InGaZnO$_4$ in the amorphous state, O atom (bonded to 3 In and 1 Zn; 3.35 Å from the defect) at interstitial H (charge -1; as a hydroxyl; nearest metals Ga at 2.4 Å, In at 2.6 Å, Ga at 2.7 Å, Zn at 2.8 Å and In at 3.3 Å) by LAK on r²SCAN geometries (remark: such values missed their lab check; a learned potential made the glass; it may ionize in a larger cell; metals trap two of the electrons, and in HSE06 such forms are almost never as stable as charge +1) → quadrupole coupling C_Q of ¹⁷O 3.57 MHz